Simulation summary

HfO2 [Pca21], Sc on Hf's site next to Si on Hf's site, charge 0, spin 1/2, about C1 symmetry, nucleus: O with 3 Hf at 2.01 to 2.22 Å, 2.77 Å from the atom with the most spin / hybrid DFT (HSE06) (remark: a lower, rearranged state exists; the electron may be partly the host's own) / smallest-magnitude principal value of the ¹⁷O hyperfine tensor: -1.13 MHz / oxygen-17 hyperfine interaction tensor eigenvalue with the middle absolute value: -1.25 MHz / oxygen-17 hyperfine interaction tensor eigenvalue farthest from zero: -17.9 MHz / core-polarization contribution to the ¹⁷O isotropic hyperfine coupling constant: 4.50 MHz